VRu3Ir2 (space group Cmcm) by r²SCAN => plasma frequency for light polarized along a 4.81 eV, b-axis plasma energy ħω_p 4.70 eV, c-axis plasma frequency 3.79 eV